Computed values

Ba2MoN3 (Cmce) | r2SCAN | calculated bandgap energy: 0.00 eV
Be3Zn3P4 (Pm) | HSE06 | calculated bandgap energy: 1.05 eV
Cu5AlO4 (C2) | r2SCAN | calculated bandgap energy: 1.20 eV
Fe3O2F5 (P21/c) | HSE06 | calculated bandgap energy: 3.98 eV
Bi2FeTe5 (P-3m1) | r2SCAN+rVV10 (remark: without spin-orbit coupling) | calculated bandgap energy: 0.60 eV
Ba2Zn5Mn2As2Te4Se2 (P-4m2) | HSE06 | calculated bandgap energy: 1.31 eV
Ac4Ni4PtHf4Sn3Sb2F10 (P3m1) | HSE06 | calculated bandgap energy: 0.00 eV
Na2HfS3 (Cmcm) | HSE06 | calculated bandgap energy: 2.19 eV